{"formula": "LiAlTiO4", "sg": "Imma", "xc": "DFT-r2SCAN", "bulk modulus [GPa]": 153}